{"formula": "gas-phase reaction GaMe2Et → GaMeEt + Me", "xc": "r²SCAN-D4//PBE0-D3(BJ)", "remark": "not checked against measurements", "ΔH_diss(298 K) of the bond [kJ/mol]": 291.4}
{"formula": "an isolated pair of neutral Ne and Cr atoms", "case": "lowest electronic state found, relative to the separate atoms", "xc": "scalar-relativistic CCSD(T)", "remark": "not checked against measurements", "V(r = 2.6 Å) [eV]": 0.155, "V(r = 2.8 Å) [eV]": 0.092}
{"formula": "a-SiCN:H with 39 at.% H (modeled as Si36N22C28H54)", "case": "reaction Si-CH3 + H2 → Si-H + CH4 of one molecule with one Si-CH3 bond, at one 1.88 Å bond picked as typical, with the attacked Si bonded to 4 C, and the leaving C to 3 H and 1 Si at angles of 107°, 113° and 115° to the bond, at the transition state", "xc": "r²SCAN+rVV10", "remark": "the glass is a bond-switching model; other bonds change too", "imaginary-mode wavenumber with the rest of the host held rigid [cm⁻¹]": 1336, "internuclear distance r between the attacked silicon and the leaving carbon [Å]": 2.26, "distance between the attacked Si and the attacking H of the molecule [Å]": 1.73, "distance between the attacking H of the molecule and the transferred H [Å]": 1.06, "leaving C–transferred H separation [Å]": 1.40}
{"formula": "the gas-phase reaction PMe → P + Me", "xc": "a collision-limit estimate on ωB97M-V//PBE0-D3(BJ)", "remark": "not checked against measurements", "log₁₀ of the upper-bound high-pressure-limit rate coefficient in s⁻¹ at 200 °C": -14.4, "log₁₀ of the upper-bound high-pressure-limit rate coefficient in s⁻¹ at 300 °C": -9.1, "log₁₀ of the upper-bound high-pressure-limit rate coefficient in s⁻¹ at 400 °C": -5.3}
{"formula": "cubic nickel monoaluminide (NiAl)", "sg": "Pm-3m", "xc": "DFT (r2SCAN)", "remark": "not checked against measurements", "ballistic conductance per cross-sectional area of the bulk crystal for [1-21] transport at room temperature [×10¹⁵ S/m²]": 1.05}
{"formula": "gas-phase dissociation Mo(Me-amd)⁺ → Mo⁺ + Me-amd", "case": "Me-amd: N,N'-dimethylacetamidinato", "xc": "ωB97M-V//ωB97X-D3(BJ)", "remark": "not checked against measurements", "energy of dissociation at 0 K [eV]": 4.41}
{"formula": "initially clean GaAs(110) after adsorption of 11.8 Cl atoms per nm²", "case": "cell area 1.35 nm²", "xc": "r²SCAN+rVV10", "remark": "a rebuilt layer, which a real surface needn't reach", "mean net atomic charge (Bader) of added Cl with 1 Ga neighbours [e]": -0.57, "average Cl–Ga bond length of added Cl bonded to 1 Ga [Å]": 2.139}
{"formula": "Hf2Si2O5N2 glass", "case": "reaction Si-O + HF → Si-F + H-O of one molecule with one Si-O bond, at one 1.6 Å bond picked for a low transition state, with the attacked Si bonded to 3 O and 1 N, and the leaving O to 1 Si and 1 Hf at an angle of 137° to the bond", "xc": "PBE0-D3(BJ) on r²SCAN+rVV10 geometries", "remark": "a learned potential made the glass; the highest of 2 saddles; the attacked bond doesn't fully break", "calculated supercell bandgap at the Γ point in the transition state [eV]": 4.97}
{"formula": "monoclinic IGZO (InGaZnO4)", "sg": "P2/m", "case": "Li-for-Zn substitution paired with a N-for-O substitution, Ga and Zn ordered in rows, charge +3, C1 symmetry, local vibrational mode: the 2nd highest of 3 found about its light atoms, an asymmetric O-N-O stretch", "xc": "DFT (r2SCAN)", "remark": "its lab check passed, but had no case like this; further local modes may be missing", "harm. freq. [cm⁻¹]": 854, "harmonic wavenumber after ¹⁴N → ¹⁵N isotopic substitution at the defect N atom [cm⁻¹]": 837, "harmonic vibrational wavenumber after ⁷Li → ⁶Li substitution of the defect Li atom [cm⁻¹]": 857}
{"formula": "F-terminated Si(001)-(2×1)", "case": "reaction H2(g) + F* → H* + HF(g) (exchange with a surface group; the two bonds swap partners) at a surface Si atom, surface supercell of 2.36 nm²", "xc": "RPBE//r²SCAN+rVV10", "remark": "not checked against measurements", "E_ads of the unreacted molecule (negative = bound) [eV]": 0.06, "overall reaction energy, from separated reactants to separated products [eV]": 0.75, "ΔE_rxn from the separated reactants to the adsorbed products, prior to desorption [eV]": 0.74, "energy of desorption of the gaseous product [eV]": 0.01}
{"formula": "gaseous P(CF3)2", "case": "name: bis(trifluoromethyl)phosphorus", "xc": "ωB97M-V without VV10//ωB97X-D3(BJ)", "remark": "not checked against measurements", "isotropic static electronic polarizability [Å³]": 8.35}
{"formula": "amorphous Si3N4 surface with 4.3 NH2 nm⁻² and 4.3 NH nm⁻²", "case": "HfCl4 adsorbed on a full inhibitor layer of 2,2,6,6-tetramethyl-3,5-heptanedione (enol) (bound by Hthd + NH2* → C11H19O2* + NH3; 1.7 per nm²), supercell area of 1.16 nm²", "xc": "r²SCAN+rVV10", "remark": "one patch of a glass that a learned potential made; the slab has a lower form", "shortest distance from the molecule's Hf to an inhibitor's H [Å]": 3.31, "height of the precursor's Hf relative to the undisturbed layer's topmost non-H atom [Å]": 1.8, "net charge of the adsorbed molecule by Bader charge analysis [e]": 0.00}